Ca2ICl3 (space group Cm); HSE; theoretical VBM–CBM gap 5.32 eV
GaBP2 (space group P3m1); HSEsol; theoretical VBM–CBM gap 0.71 eV
BaRh2Sn (space group R-3m), uniaxial [0001] strain of -1.5%; HSE12s; theoretical VBM–CBM gap 0.00 eV
HgZn3Te4 (space group P3m1); HSE; theoretical VBM–CBM gap 1.25 eV